Q: What does ωB97M-V//r2SCAN+rVV10 give for tetrakis(tert-butoxo)hafnium adsorbed on clean amorphous HfO2 (1.19 nm² cell) (remark: not checked against measurements; crowded by its periodic images; one patch of a glass that a learned potential made)?
A: The E_ads of the molecule (negative = bound) is -4.06 eV.

Q: What does transition-state theory on r2SCAN+rVV10 give for the reaction HfCp2Me2 → C12H15Hf* + H* (by C-H scission; HfCp2Me2 = bis(cyclopentadienyl)dimethylhafnium) at a full inhibitor layer of trimethoxy(propyl)silane (bound by Si(nPr)(OMe)3 → SiC6H15O3* + ½ H2; 1.9 per nm²), less one molecule per cell, on clean ruthenium (0001) surface (1.57 nm² cell, gas at 10 Pa) (remark: not checked against measurements; with estimated vibrations)?
A: The Arrhenius activation energy of the reaction from the adsorbed state at 250 °C is 0.43 eV, the log10 of the forward prefactor in s⁻¹ at 250 °C, with the adsorbed state as the initial state is 13.1, the log10 of the rate constant from the adsorbed state in s⁻¹ at 250 °C is 8.9, the log10 of the reverse rate constant in s⁻¹ at 250 °C is 3.8 and the decadic logarithm of the reaction probability per incident molecule at 250 °C is 0.0.

Task: estimate the r2SCAN+rVV10 result for bis(ethylcyclopentadienyl)ruthenium adsorbed on a full inhibitor layer of pyridine (bound by pyridine → C5H4N* + H*; 2.0 per nm²), less one molecule per cell, on amorphous MoO3 slab with a surface OH density of 4.1 per nm², modeling the native oxide on molybdenum (1.46 nm² cell) (remark: one patch of a glass that a learned potential made).
Answer: d(Ru_ads–H_surf), shortest 2.68 Å, height of the precursor Ru atom above the topmost heavy atom of the undisturbed layer 1.0 Å and net Bader charge on the adsorbed molecule 0.07 e

Q: What does transition-state theory on r2SCAN+rVV10 give for tetrakis(dimethylamido)hafnium adsorbed on a full inhibitor layer of butanethiol (bound by BuSH → C4H9S* + ½ H2; 5.3 per nm²), less one molecule per cell, on 0.50 ML O/W(110) in the (2×1) phase (3-fold hollow sites) (1.70 nm² cell) (remark: not checked against measurements; the reference layer relaxed to a lower form; with estimated vibrations)?
A: The common logarithm of k_des in s⁻¹ for the molecularly adsorbed species leaving intact at 150 °C is 12.6.

Q: What does transition-state theory on optB88-vdW//r2SCAN+rVV10 (no better than guessing on published processes) give for the initial uptake of tetrakis(ethylmethylamido)hafnium with no inhibitor on TiN(111), with a full layer of NH in the places of the next N versus amorphous SiO2 with 4.1 OH per nm² (precursor at 10 Pa) (remark: r2SCAN+rVV10 missed its lab check on sticking probabilities; first steps on ideal surfaces, not a film's selectivity; one patch of a glass that a learned potential made; the slab has a lower form; this approach missed its lab check on selectivity; uptake on NH-covered TiN is rough; uptake on SiO2 may be too high)?
A: The log10(r(NH-covered TiN)/r(SiO2)) at 150 °C is -12.0, the log10(r(NH-covered TiN)/r(SiO2)) at 250 °C is -11.9 and the log10(r(NH-covered TiN)/r(SiO2)) at 350 °C is -11.7.

Task: estimate the transition-state theory on HSE06-D3(BJ)//r2SCAN+rVV10 result for the reaction [C8H17O3P]H* + Hf(NMe2)4 → [C8H17O3P]Hf(NMe2)3* + HNMe2 (Hf(NMe2)4 = tetrakis(dimethylamido)hafnium) at a full inhibitor layer of octylphosphonic acid (bound by OctPO3H2 + OH* → PC8H18O3* + H2O; 4.1 per nm²) on OH-terminated amorphous SiO2 (4.1 OH nm⁻²) (1.45 nm² cell, gas at 10 Pa) (remark: not checked against measurements; a product has no bond to the surface, and might desorb; one patch of a glass that a learned potential made; other bonds change too; the slab has a lower form; with estimated vibrations).
Answer: log₁₀ of the net reaction rate per surface site (s⁻¹) at 150 °C, side reactions ignored -23.6, log₁₀ of the net reaction rate per surface site (s⁻¹) at 250 °C, side reactions ignored -20.2 and log₁₀ of the net reaction rate per surface site (s⁻¹) at 350 °C, side reactions ignored -17.8

Task: estimate the transition-state theory on optB88-vdW//r2SCAN+rVV10 result for the reaction C4H12NSi* → CH3* + C3H9NSi* at a full inhibitor layer of bis(dimethylamino)dimethylsilane (bound by SiMe2(NMe2)2 → SiC4H12N* + C2H6N*; 1.3 per nm²) on bare cubic TaN(100), distorted (1.54 nm² cell) (remark: r2SCAN+rVV10 missed its lab check on layers' densities and losses; a structure isn't fully relaxed; its electronic state is in doubt; the ideal slab's distortion is peculiar to this cell; with estimated vibrations).
Answer: forward Arrhenius activation energy at 250 °C 1.51 eV, lg(k_forward/s⁻¹) at 250 °C -1.7 and log10 of the forward rate per site in s⁻¹ at 250 °C, ignoring the reverse reaction -1.7

Task: estimate the r2SCAN+rVV10 result for the reaction MoCl5 → MoCl4* + Cl* at a full inhibitor layer of butanethiol (bound by BuSH + OH* → C4H9S* + H2O; 3.1 per nm²), less one molecule per cell, on OH-terminated amorphous Ta2O5 (4.7 OH nm⁻²) (1.27 nm² cell) (remark: not checked against measurements; in the adsorbed product the ligand only bridges to the surface; one patch of a glass that a learned potential made; other bonds change too; the inhibitors move aside, over an unknown barrier; the slab has a lower form).
Answer: reaction energy before product desorption, relative to the separated reactants -1.77 eV

Q: What does rev-vdW-DF2//r2SCAN+rVV10 give for the reaction O-H* + RuO4 → O-RuO3(OH)* on hydroxyl-covered hexagonal La2O3(0001) (OH coverage 10.0 nm⁻²) (1.20 nm² cell) (remark: r2SCAN+rVV10 missed its lab check on barriers; the slab has a lower form; the surface has many forms, and lower ones may exist)?
A: The ΔE‡ relative to the separated reactants is -0.32 eV.

Q: What does transition-state theory on r2SCAN+rVV10 give for MoCl5 adsorbed on a full inhibitor layer of benzenethiol (bound by PhSH → C6H5S* + ½ H2; 2.0 per nm²) on clean molybdenum (110) surface (1.54 nm² cell, gas at 10 Pa) (remark: not checked against measurements; with estimated vibrations)?
A: The log₁₀ of the equilibrium fractional surface coverage of the undissociated molecule at 400 °C, reactions excluded is 0.0.

Task: estimate the transition-state theory on rev-vdW-DF2//r2SCAN+rVV10 result for the reaction O-H* + HfCl4 → O-HfCl3* + HCl at a full inhibitor layer of (dimethylamino)trimethylsilane (bound by SiMe3(NMe2) + H* → SiC3H9* + C2H7N; 2.8 per nm²), less one molecule per cell, on native cobalt oxide, modelled as wurtzite CoO(0001) with 5.7 bridging OH/nm² (1.40 nm² cell, gas at 10 Pa) (remark: not checked against measurements; from a constrained structure, not a true saddle; the products lie above the transition state; this method nearly closes the oxide's gap; with estimated vibrations).
Answer: Arrhenius activation energy of the reaction from the adsorbed state at 250 °C 0.89 eV, log10 of the rate constant from the adsorbed state in s⁻¹ at 250 °C 4.6 and decadic logarithm of the reaction probability per incident molecule at 250 °C 0.0

Q: What does transition-state theory on r2SCAN+rVV10 give for the reaction O-H* + MoO2(acac)2 → O-MoO2(acac)* + Hacac (MoO2(acac)2 = bis(acetylacetonato)dioxomolybdenum) at a full inhibitor layer of acetic acid (bound by AcOH + OH* → C2H3O2* + H2O; 5.4 per nm²), less one molecule per cell, on OH-terminated amorphous Al2O3 (7.2 OH nm⁻²) (1.11 nm² cell, gas at 10 Pa) (remark: not checked against measurements; one patch of a glass that a learned potential made; the inhibitors move aside, over an unknown barrier; the reference layer relaxed to a lower form; the slab has a lower form; with estimated vibrations)?
A: The Arrhenius activation energy of the reaction from the adsorbed state at 250 °C is 2.49 eV, the log10 of the forward prefactor in s⁻¹ at 250 °C, with the adsorbed state as the initial state is 10.1, the log10 of the rate constant from the adsorbed state in s⁻¹ at 250 °C is -13.9, the log10 of the reverse rate constant in s⁻¹ at 250 °C is 8.8 and the decadic logarithm of the reaction probability per incident molecule at 250 °C is -21.9.

Q: What does transition-state theory on rev-vdW-DF2//r2SCAN+rVV10 give for H2O adsorbed on a full inhibitor layer of trimethoxy(propyl)silane (bound by Si(nPr)(OMe)3 → SiC5H13O2* + CH3O*; 1.7 per nm²) on clean TiN (100) facet (1.78 nm² cell, gas at 10 Pa) (remark: r2SCAN+rVV10 missed its lab check on layers' densities and losses)?
A: The log₁₀ of the equilibrium fractional surface coverage of the undissociated molecule at 250 °C, reactions excluded is -7.5.

Task: estimate the ωB97M-V//r2SCAN+rVV10 result for the reaction Hf(OiPr)4 → HfC12H28O4(H)* (in which the surface's Si-H bond parts, with what it took from the surface in brackets; Hf(OiPr)4 = tetraisopropoxohafnium) on H-passivated Si(100)-2×1 with each dimer atom bonded to one H (2.36 nm² cell) (remark: not checked against measurements; other bonds change too).
Answer: reaction energy before product desorption, relative to the separated reactants -0.70 eV

Q: What does transition-state theory on rev-vdW-DF2//r2SCAN+rVV10 give for the reaction Ru(EtCp)2 → C14H17Ru* + H* (by C-H scission; Ru(EtCp)2 = bis(ethylcyclopentadienyl)ruthenium) at a full inhibitor layer of butanethiol (bound by BuSH → C4H9S* + ½ H2; 5.9 per nm²), less one molecule per cell, on clean copper (100) surface (1.01 nm² cell, gas at 10 Pa) (remark: not checked against measurements; a higher saddle may lie on the way; the reference layer relaxed to a lower form; with estimated vibrations)?
A: The decadic logarithm of the reaction probability per incident molecule at 250 °C is -22.3.

Task: estimate the transition-state theory on rev-vdW-DF2//r2SCAN+rVV10 result for H2 adsorbed on model native oxide of W (amorphous WO3, 4.1 OH per nm²) bearing O-MoOCl3* from O-H* + MoOCl4 → O-MoOCl3* + HCl (1.46 nm² cell) (remark: not checked against measurements; one patch of a glass that a learned potential made; the precursor's own reaction is doubtful; the reference surface relaxed to a lower form).
Answer: Arrhenius E_a for molecular desorption at 250 °C 0.02 eV, common logarithm of k_des in s⁻¹ for the molecularly adsorbed species leaving intact at 150 °C 12.7, common logarithm of k_des in s⁻¹ for the molecularly adsorbed species leaving intact at 250 °C 12.8, common logarithm of k_des in s⁻¹ for the molecularly adsorbed species leaving intact at 350 °C 12.8 and common logarithm of k_des in s⁻¹ for the molecularly adsorbed species leaving intact at 450 °C 12.8